Calculated properties

| Compound | Space group | System | Theory | Result | lab value |
|---|---|---|---|---|---|
| RhTa$_{13}$O$_{34}$ (rhodium tantalum oxide) | P$\bar{1}$ | - | the Bethe-Salpeter equation (on r²SCAN's bands) | S$_1$ exciton binding energy (BSE) 1.395 eV; splitting between the lowest singlet and the first non-dark singlet 954 meV; energy of the lowest singlet exciton relative to the lowest triplet 452.7 meV | - |
| vacancy-ordered double perovskite rubidium hexachlorotitanate | Fm$\bar{3}$m | - | the Bethe-Salpeter equation (on r²SCAN's bands) | S$_1$ exciton binding energy (BSE) 1.763 eV; energy of the first bright exciton relative to the lowest singlet exciton 433 meV; splitting between the lowest singlet and the first non-dark singlet 433 meV; total oscillator strength of the lowest bright exciton 0.87 per nm³; oscillator strength of the first bright exciton along its strongest polarization direction 0.9 per nm³; energy of the lowest singlet exciton relative to the lowest triplet 170.9 meV | - |
| KSbS$_2$ | C2/c | - | the Bethe-Salpeter equation (on r²SCAN's bands) | S$_1$ exciton binding energy (BSE) 0.309 eV; energy of the first bright exciton relative to the lowest singlet exciton 152 meV; splitting between the lowest singlet and the first non-dark singlet 152 meV; total oscillator strength of the lowest bright exciton 0.34 per nm³; oscillator strength of the first bright exciton along its strongest polarization direction 1.0 per nm³; energy of the lowest singlet exciton relative to the lowest triplet 131.4 meV | - |
| KMgHF$_2$ | P6$_3$/mmc | - | the Bethe-Salpeter equation (on r²SCAN's bands) | S$_1$ exciton binding energy (BSE) 1.237 eV; energy of the lowest singlet exciton relative to the lowest triplet 495.4 meV; oscillator strength of the first bright exciton along its strongest polarization direction 10.5 per nm³; total oscillator strength of the lowest bright exciton 7.01 per nm³; splitting between the lowest singlet and the first non-dark singlet 249 meV; energy of the first bright exciton relative to the lowest singlet exciton 249 meV | - |
| beryllium tungstate | I$\bar{4}$ | gap: G0W0 | the Bethe-Salpeter equation (on r²SCAN's bands) | S$_1$ exciton binding energy (BSE) 2.938 eV; energy of the first bright exciton relative to the lowest singlet exciton 393 meV; splitting between the lowest singlet and the first non-dark singlet 0.000 meV; total oscillator strength of the lowest bright exciton 0.38 per nm³; oscillator strength of the first bright exciton along its strongest polarization direction 1.1 per nm³; energy of the lowest singlet exciton relative to the lowest triplet 431.2 meV | - |
| K$_2$Ag$_3$S$_2$I | R$\bar{3}$m | - | the Bethe-Salpeter equation (on r²SCAN's bands) | S$_1$ exciton binding energy (BSE) 0.415 eV; energy of the first bright exciton relative to the lowest singlet exciton 0.000 meV; splitting between the lowest singlet and the first non-dark singlet 0.000 meV; total oscillator strength of the lowest bright exciton 1.79 per nm³; oscillator strength of the first bright exciton along its strongest polarization direction 2.7 per nm³ | - |
| NZP (NZP) | - | - | the Bethe-Salpeter equation (on r²SCAN's bands) | S$_1$ exciton binding energy (BSE) 1.393 eV; energy of the first bright exciton relative to the lowest singlet exciton 292 meV; splitting between the lowest singlet and the first non-dark singlet 292 meV; total oscillator strength of the lowest bright exciton 0.12 per nm³; oscillator strength of the first bright exciton along its strongest polarization direction 0.4 per nm³; energy of the lowest singlet exciton relative to the lowest triplet 128.5 meV | - |
| NaSi$_2$N$_3$ | Cmc2$_1$ | gap: G0W0 | the Bethe-Salpeter equation (on r²SCAN's bands) | S$_1$ exciton binding energy (BSE) 0.363 eV; splitting between the lowest singlet and the first non-dark singlet 0.000 meV; energy of the lowest singlet exciton relative to the lowest triplet 63.7 meV | - |
| Rb$_{12}$Th$_6$Se$_{19}$ (rubidium thorium selenide) | Cm | - | the Bethe-Salpeter equation (on r²SCAN's bands) | S$_1$ exciton binding energy (BSE) 0.991 eV; energy of the lowest singlet exciton relative to the lowest triplet 289.7 meV; splitting between the lowest singlet and the first non-dark singlet 659 meV; energy of the first bright exciton relative to the lowest singlet exciton 677 meV | - |
| calcium hydroxide bromide | P6$_3$mc | - | the Bethe-Salpeter equation (on r²SCAN's bands) | S$_1$ exciton binding energy (BSE) 0.506 eV; energy of the first bright exciton relative to the lowest singlet exciton 0.000 meV; splitting between the lowest singlet and the first non-dark singlet 0.000 meV | - |
| strontium zinc oxide | Pnma | - | the Bethe-Salpeter equation (on r²SCAN's bands) | S$_1$ exciton binding energy (BSE) 0.334 eV; oscillator strength of the first bright exciton along its strongest polarization direction 1.3 per nm³; total oscillator strength of the lowest bright exciton 0.44 per nm³; splitting between the lowest singlet and the first non-dark singlet 14 meV; energy of the first bright exciton relative to the lowest singlet exciton 14 meV | - |
| stannic oxide | P4$_2$/mcm | - | the Bethe-Salpeter equation (on r²SCAN's bands) | S$_1$ exciton binding energy (BSE) 0.299 eV; energy of the lowest singlet exciton relative to the lowest triplet 102.6 meV; oscillator strength of the first bright exciton along its strongest polarization direction 1.3 per nm³; total oscillator strength of the lowest bright exciton 0.89 per nm³; splitting between the lowest singlet and the first non-dark singlet 0.000 meV; energy of the first bright exciton relative to the lowest singlet exciton 0.000 meV | SnO2 (rutile, P42/mnm): exciton binding energy 0.033 eV (single crystal, 1.3 K, Rydberg of series n = 2 to 5, exciton absorption series) |
| LiSbO$_2$ | Pbcn | - | the Bethe-Salpeter equation (on r²SCAN's bands) | S$_1$ exciton binding energy (BSE) 0.944 eV; energy of the lowest singlet exciton relative to the lowest triplet 592.0 meV; splitting between the lowest singlet and the first non-dark singlet 0.000 meV | - |
| Sr2BiCoTi2O9 | P3c1 | - | the Bethe-Salpeter equation (on r²SCAN's bands) | S$_1$ exciton binding energy (BSE) 1.210 eV; splitting between the lowest singlet and the first non-dark singlet 1089 meV; energy of the lowest singlet exciton relative to the lowest triplet 634.1 meV | - |
| LiDy$_2$TaO$_6$ (lithium dysprosium tantalum oxide) | P2$_1$/c | gap: G0W0 | the Bethe-Salpeter equation (on r²SCAN's bands) | S$_1$ exciton binding energy (BSE) 1.177 eV; energy of the first bright exciton relative to the lowest singlet exciton 132 meV; splitting between the lowest singlet and the first non-dark singlet 132 meV; total oscillator strength of the lowest bright exciton 0.42 per nm³; oscillator strength of the first bright exciton along its strongest polarization direction 1.3 per nm³; energy of the lowest singlet exciton relative to the lowest triplet 205.8 meV | - |
| GeTe2Se2S6O18F6 | P-1 | - | the Bethe-Salpeter equation (on r²SCAN's bands) | S$_1$ exciton binding energy (BSE) 1.346 eV; energy of the first bright exciton relative to the lowest singlet exciton 0.000 meV; splitting between the lowest singlet and the first non-dark singlet 0.000 meV; total oscillator strength of the lowest bright exciton 0.24 per nm³; oscillator strength of the first bright exciton along its strongest polarization direction 0.7 per nm³; energy of the lowest singlet exciton relative to the lowest triplet 1541.5 meV | - |
| Nd$_4$O$_5$Se | P$\bar{3}$m1 | gap: G0W0 | the Bethe-Salpeter equation (on r²SCAN's bands) | S$_1$ exciton binding energy (BSE) 0.328 eV; splitting between the lowest singlet and the first non-dark singlet 0.000 meV; energy of the lowest singlet exciton relative to the lowest triplet 30.1 meV | - |
| B$_6$O$_7$N$_5$H$_{11}$ | P$\bar{1}$ | - | the Bethe-Salpeter equation (on r²SCAN's bands) | S$_1$ exciton binding energy (BSE) 1.681 eV; energy of the lowest singlet exciton relative to the lowest triplet 284.1 meV; oscillator strength of the first bright exciton along its strongest polarization direction 21.6 per nm³; total oscillator strength of the lowest bright exciton 7.20 per nm³; splitting between the lowest singlet and the first non-dark singlet 126 meV; energy of the first bright exciton relative to the lowest singlet exciton 126 meV | - |
| Ca$_4$CoHf$_5$Ti$_5$SbO$_{28}$ | P1 | - | the Bethe-Salpeter equation (on r²SCAN's bands) | S$_1$ exciton binding energy (BSE) 2.091 eV; splitting between the lowest singlet and the first non-dark singlet 1764 meV; energy of the lowest singlet exciton relative to the lowest triplet 681.7 meV | - |
| Rb$_7$Na$_3$Er$_4$(IO$_3$)F$_{21}$ | R3 | gap: G0W0 | the Bethe-Salpeter equation (on r²SCAN's bands) | S$_1$ exciton binding energy (BSE) 2.398 eV; splitting between the lowest singlet and the first non-dark singlet 0.000 meV; energy of the lowest singlet exciton relative to the lowest triplet 838.4 meV | - |
| CsSc(SeO$_3$)$_2$ | Pnma | - | the Bethe-Salpeter equation (on r²SCAN's bands) | S$_1$ exciton binding energy (BSE) 1.231 eV; oscillator strength of the first bright exciton along its strongest polarization direction 2.6 per nm³; total oscillator strength of the lowest bright exciton 0.86 per nm³; splitting between the lowest singlet and the first non-dark singlet 0.000 meV; energy of the first bright exciton relative to the lowest singlet exciton 58 meV | - |
| GaAlH4S2BrCl5 | P1 | gap: G0W0 | the Bethe-Salpeter equation (on r²SCAN's bands) | S$_1$ exciton binding energy (BSE) 1.530 eV; energy of the first bright exciton relative to the lowest singlet exciton 0.000 meV; splitting between the lowest singlet and the first non-dark singlet 0.000 meV; total oscillator strength of the lowest bright exciton 0.11 per nm³; oscillator strength of the first bright exciton along its strongest polarization direction 0.3 per nm³; energy of the lowest singlet exciton relative to the lowest triplet 354.6 meV | - |
| CsHfO2F | P4/mmm | - | the Bethe-Salpeter equation (on r²SCAN's bands) | S$_1$ exciton binding energy (BSE) 0.691 eV; energy of the first bright exciton relative to the lowest singlet exciton 411 meV; splitting between the lowest singlet and the first non-dark singlet 411 meV; total oscillator strength of the lowest bright exciton 2.91 per nm³; oscillator strength of the first bright exciton along its strongest polarization direction 4.4 per nm³; energy of the lowest singlet exciton relative to the lowest triplet 18.5 meV | - |
| SnTe3O8 | Ia-3 | gap: G0W0 | the Bethe-Salpeter equation (on r²SCAN's bands) | S$_1$ exciton binding energy (BSE) 0.556 eV; energy of the first bright exciton relative to the lowest singlet exciton 42 meV; splitting between the lowest singlet and the first non-dark singlet 42 meV; total oscillator strength of the lowest bright exciton 3.60 per nm³; oscillator strength of the first bright exciton along its strongest polarization direction 3.6 per nm³ | - |